1. cubic Zr₃AlC₄ (space group Pm3̄m): isotropic Eliashberg theory in r²SCAN r2SCAN superconducting transition temperature from isotropic Eliashberg theory including any spin-orbit correction 2.9 K
2. CdAlSbS (space group R3m), (11-20) surface: r2SCAN specific surface energy 0.47 J m⁻²
3. tetragonal AgIn₂AsTe₂ (space group I4̄m2): Boltzmann equation in r²SCAN+rVV10 proportion of κ_L due to wave-like phonon tunnelling at 300 K (Boltzmann equation, r2SCAN) 4.00 %, ratio of the largest to the smallest principal lattice thermal conductivity at 300 K in r2SCAN with van der Waals interactions 1.8, minimum over directions of the lattice thermal conductivity (LTC) at 300 K using r²SCAN with a dispersion correction 1.28 W/(m·K), r2SCAN+vdW average phonon linewidth-to-frequency ratio at 300 K 4.7 %, orientation-averaged phonon thermal conductivity at 300 K from r²SCAN Boltzmann transport calculations 1.97 W/(m·K)
4. Bi2TeSe2 (space group Pnma), gap: HSE06, wavelength: 589, thickness: 500: r²SCAN with independent particles and HSE06's gap, at long wavelengths independent-particle refractive index in the long-wavelength limit 4.03, independent-particle birefringence Δn in the long-wavelength limit 0.626
5. Pd2InGa (space group P63/mmc), (11-21) surface: r2SCAN specific surface energy 1.32 J m⁻²
6. tetragonal Ta₃Te₂ (space group I4/mmm): r2SCAN Fermi-surface variation of the superconducting energy gap Δ calculated with r2SCAN 73 %, r2SCAN superconducting coherence length in the clean limit 403 nm, defect-free London length λ_L with the r2SCAN functional 59 nm, λ⟨ω²⟩ (r2SCAN) 98 meV², α²F-weighted log-average phonon energy from r2SCAN 11.6 meV
7. tetragonal BaMn₂Ge₂ (space group I4/mmm): r2SCAN formation enthalpy -0.50 eV atom⁻¹
8. tetragonal Hf₂SiAs₃ (space group P4̄m2): r2SCAN modulus of rigidity 62 GPa, Young's modulus (Y) 160 GPa